Simulation summary

HfSiAs (I4/mmm) by r2SCAN → energy of formation -0.69 eV per atom